Calculations on amorphous SiO2/HfO2 with a mixed-oxide dipole layer (75% Be, 25% Nb) with r²SCAN (remark: a learned potential made the glass) yield a threshold shift of -0.063 V, an added thickness of 1.67 Å and an energy per cation from its crystalline oxide of 0.396 eV.
Calculations on I4/mmm SrGa4(101) on Im-3m W(110), fit 2 with r2SCAN+rVV10 yield a work of separation of 3.47 J/m², a shortest distance across of 2.54 Å and a contact potential of -0.989 eV.
With r2SCAN+rVV10 with HSE06 band edges, we obtain for I4/mmm Bi2O2Se(112) on P21/c Ba3P14(011) a valence offset (film less substrate) of 0.0983 eV and a conduction offset (film less substrate) of -1.39 eV.
With r2SCAN+rVV10 with HSE06 band edges, we obtain for the Td-WTe2/monolayer GeSe contact (remark: this method failed a lab check: a barrier's change between two contacts, against spectra) an electron barrier of 1.43 eV and a hole barrier of 0.444 eV.